With PBEsol, we obtain for the (001) facet of ZrHfO₄ in P2₁/c, no. 14 (8.1 Å film) (remark: doubtful: it includes the strain energy of another functional's geometry) a specific surface energy of 1.50 J/m^2.
With r2SCAN+rVV10, we obtain for the (001) surface of FeSiO3 in C2/c (9.9 Å film) (remark: doubtful: it includes the strain energy of another functional's geometry) a specific surface energy of 1.60 J/m^2.
With PBE, we obtain for the (110) facet of L21 AlFe₂Nb (4.2 Å film) (remark: doubtful) a specific surface energy of 2.49 J/m^2.
Calculations on the (100) surface of WMo in Cmmm (9.4 Å film) with EAM (force field) yield a specific surface energy of 2.77 J/m^2.
Calculations on the (100) facet of BaH₂ in Pnma, no. 62 (13.3 Å film) with r2SCAN yield a specific surface energy of 0.43 J/m^2.
Calculations on the (010) facet of Nb₂O₅ in Pmmn, no. 59 (6.4 Å film) with PBEsol yield a specific surface energy of 0.75 J/m^2.
With PBE, we obtain for the (010) surface of Cu2SnS3 in Cc (16.9 Å film) (remark: doubtful: it includes the strain energy of another functional's geometry) a specific surface energy of 0.40 J/m^2.
With PBE, we obtain for the (112̄0) facet of SrBaF₂I₂ in R3̄m, no. 166 (8.5 Å film) (remark: doubtful: it includes the strain energy of another functional's geometry) a specific surface energy of -0.01 J/m^2.
Calculations on the (110) surface of TiSiGe in F222 (4.3 Å film) with vdW-DF-cx (remark: doubtful: it includes the strain energy of another functional's geometry) yield a specific surface energy of 2.03 J/m^2.
Calculations on the (110) facet of rock-salt LiCl in Fm3̄m, no. 225 (14.3 Å film) with r2SCAN yield a specific surface energy of 0.40 J/m^2.
With PBEsol, we obtain for the (110) facet of Ru₂TaTi in P4/mmm, no. 123 (6.5 Å film) a specific surface energy of 2.59 J/m^2.
With PET-OMAD-S (machine-learned potential), we obtain for the (11-20) surface of Sr2N in R-3m (7.6 Å film) a specific surface energy of 0.37 J/m^2.
Calculations on the (10-10) surface of Hf2CN in P-3m1 (5.4 Å film) with r2SCAN (remark: doubtful: it includes the strain energy of another functional's geometry) yield a specific surface energy of 2.66 J/m^2.
With r2SCAN, we obtain for the (101̄0) facet of InSc₂N₃ in P3̄m1, no. 164 (5.6 Å film) a specific surface energy of 3.02 J/m^2.
Calculations on the (112̄0) facet of AlGa₂In₂As₅ in R3m, no. 160 (4.1 Å film) with LDA (remark: doubtful: it includes the strain energy of another functional's geometry) yield a specific surface energy of 0.59 J/m^2.
With PBEsol, we obtain for the (110) facet of GaTl₂InSe₄ in P2/m, no. 10 (17.0 Å film) a specific surface energy of 0.26 J/m^2.
With LDA, we obtain for the (112̄0) facet of AlGaSb₂ in R3m, no. 160 (6.6 Å film) a specific surface energy of 0.71 J/m^2.
With PET-OMat-S (machine-learned potential), we obtain for the (110) facet of SnAgIn₂ in P4/mmm, no. 123 (4.7 Å film) a specific surface energy of 0.38 J/m^2.
Calculations on the (001) facet of C54-TiSi₂ (4.3 Å film) with WC (remark: doubtful: it includes the strain energy of another functional's geometry) yield a specific surface energy of 2.00 J/m^2.
Calculations on the (112̄0) facet of PtCs₂C₂ in P3̄m1, no. 164 (5.8 Å film) with PBE yield a specific surface energy of 0.15 J/m^2.
With r2SCAN+rVV10, we obtain for the (010) facet of NiPtRu₂ in C2/m, no. 12 (8.1 Å film) (remark: doubtful: it includes the strain energy of another functional's geometry) a specific surface energy of 2.98 J/m^2.
Calculations on the (001) facet of epsilon-FeSi in P2₁3, no. 198 (11.1 Å film) with SevenNet-l3i5 (machine-learned potential) yield a specific surface energy of 1.80 J/m^2.
Calculations on the (010) facet of AlGaIn₂P₄ in Cm, no. 8 (8.0 Å film) with MACE-MPA-0 (machine-learned potential) yield a specific surface energy of 0.56 J/m^2.
With PET-OMat-S (machine-learned potential), we obtain for the (11-20) surface of HfZrN2 in P-6m2 (6.3 Å film) a specific surface energy of 1.89 J/m^2.
Calculations on the (100) facet of ZrO₂ in P4₂/nmc, no. 137 (5.4 Å film) with revPBE (remark: doubtful: it includes the strain energy of another functional's geometry) yield a specific surface energy of 1.41 J/m^2. Experimentally, ZrO2 (tetragonal, P42/nmc) has a mean surface energy of 0.9 J/m² (powder, nanostructure, surface enthalpy, nanocrystalline, area from XRD crystallite size, oxide melt solution calorimetry).
Calculations on the (010) facet of Zn₂MgSe₃ in Imm2, no. 44 (12.2 Å film) with MACE-MPA-0 (machine-learned potential) yield a specific surface energy of 0.29 J/m^2.
With PET-OMat-S (machine-learned potential), we obtain for the (112̄0) facet of AlGaN₂ in R3̄m, no. 166 (5.9 Å film) a specific surface energy of 2.08 J/m^2.
With PBEsol, we obtain for the (110) surface of VPtSi in F-43m (4.1 Å film) a specific surface energy of 1.98 J/m^2.
Calculations on the (001) facet of rock-salt BiSc in Fm3̄m, no. 225 (9.0 Å film) with PBE (remark: doubtful: it includes the strain energy of another functional's geometry) yield a specific surface energy of 0.45 J/m^2.
With SevenNet-0 (machine-learned potential), we obtain for the (101̄0) facet of wurtzite CuI in P6₃mc, no. 186 (14.5 Å film) a specific surface energy of 0.11 J/m^2.
With r2SCAN, we obtain for the (010) facet of Cd₂MgS₃ in Imm2, no. 44 (12.2 Å film) a specific surface energy of 0.48 J/m^2.
With LDA, we obtain for the (010) facet of SnRu₂SeS₂ in Pc, no. 7 (6.0 Å film) (remark: doubtful: it includes the strain energy of another functional's geometry) a specific surface energy of 1.37 J/m^2.